Computed values

Formula & System & Method & Remark & Result \\
\hline
an isolated pair of neutral Ag and Tl atoms & lowest electronic state found, head-on collision, by centre-of-mass energy & scalar-relativistic PBE0 & not checked against measurements; lacks spin-orbit coupling, which matters here & distance of closest approach at 1 eV 2.101 Å; distance of closest approach at 3 eV 1.988 Å; distance of closest approach at 10 eV 1.786 Å; distance of closest approach at 30 eV 1.555 Å; distance of closest approach at 100 eV 1.275 Å \\
Pt(111) with subsurface interstitial Cl & 2.1 × 10¹⁴ Cl atoms/cm², most stable position in the 2.15–4.3 Å depth range & rev-vdW-DF2 & a host atom moved far off its site & maximum atomic displacement d$_{max}$ in the host 1.42 Å; host-lattice strain energy 5.22 eV \\
the gas-phase ligand exchange VCl4 + AlH3 → VHCl3 + AlH2Cl & - & PW6B95-D3(BJ)//ωB97X-D3(BJ) & not checked against measurements & enthalpy change from reactants to products at 298 K -29.0 kJ mol⁻¹ \\
amorphous Ga-Zn-O with Ga:Zn = 1:1 & O atom (bonded to 2 Ga and 1 Zn; 3.30 Å from the defect) at an O vacancy (charge +2; the missing O was bonded to 1 Ga and 3 Zn; nearest metals Ga at 2.5 Å, Zn at 2.6 Å, Zn at 2.7 Å, Zn at 2.8 Å and Ga at 3.6 Å) & LAK on r2SCAN geometries & such values missed their lab check; a learned potential made the glass; includes a lasting rearrangement of the glass; the sign means little, as η is near 1 & oxygen-17 quadrupolar coupling C_Q -4.30 MHz \\